Computed values

Within RPBE, Ni at the Σ13 (320)[001] symmetric tilt grain boundary in fcc Cu (one solute atom per 0.69 nm²) (remark: the same calculation in r2SCAN missed its lab check) is found to have a solute segregation energy to the lowest-energy site from a substitutional site in bulk Cu (negative if bound) of 0.00 eV.